First-principles data

crystal & symmetry & method & formation enthalpy [eV/atom] \\
\hline
monoclinic Cu2Al2Te3Se & No. 5 & DFT (r2SCAN) & -0.49 \\